monoclinic FeMnO8Ta2 [#8] by PBE => largest atomic spin magnetic moment 3.845 μB, mixing energy relative to FeTaO4 and MnTaO4 in the C2/m structure -4.176 meV atom⁻¹